Calculated properties

| compound | symmetry | system | functional | remark | result |
|---|---|---|---|---|---|
| rhombohedral CsCaH$_3$ | R-3m | neutral V$_{Ca}$ center, biaxially strained by -1% in the (111) plane (ordered-cell indices), supercell of 45 atoms, chemical potentials of the pure elements | PBE+D4 | doubtful: it includes the strain energy of another functional's geometry | formation energy E$_f$ 7.11 eV |
| 6R-TaS$_2$ | - | 2D sheet, 4-layer | PBE+D3(BJ) | - | average nearest-neighbor distance 2.466 angstrom; thickness between the outermost atoms 20.59 angstrom; average layer-to-layer distance 5.826 angstrom |